DFT results

DFT-r2SCAN predicts that an O atom (bonded to 2 In, 1 Ga and 1 Zn; to 3 In and 1 Ga without the defect; 2.03 Å from the defect) at an O vacancy holding two H (charge 0; as two H on metals; the missing O was bonded to 2 Ga and 1 Zn; nearest metals Ga at 1.6 Å, Ga at 2.1 Å, Zn at 2.1 Å, Ga at 3.2 Å and In at 3.5 Å) in amorphous In-Ga-Zn oxide (In:Ga:Zn = 10:1:1) (remark: such values missed their lab check; a learned potential made the glass; includes a lasting rearrangement of the glass) has a quadrupole coupling C_Q of ¹⁷O of -2.37 MHz and a field-gradient asymmetry η of 0.89.